| Formula | Symmetry | Functional | Remark | Formation energy [eV per atom] |
|---|---|---|---|---|
| MgSn2O3 | Cmme | SevenNet-0 (machine-learned potential) | doubtful: it includes the strain energy of another functional's geometry | -1.63 |